Simulation summary

We ran PBEsol on the (10-10) surface of Fe2P-type Pt2Ge (P-62m) (5.9 Å film) and found that its electronic DOS in a window of about ±0.2 eV centered on the Fermi energy is 0.420 states/eV per atom.